1. La2RuOs3 in R-3m: GGA-PBEsol formation enthalpy -0.02 eV atom⁻¹
2. ordered InSe0.5S0.5 in P4/nmm: HSE06 calculated VBM–CBM gap 0.34 eV
3. Ti3Sb in Pm-3n: GGA-PBEsol formation enthalpy -0.43 eV atom⁻¹
4. Li2ZnSi in P63/mmc: r²SCAN formation enthalpy -0.22 eV atom⁻¹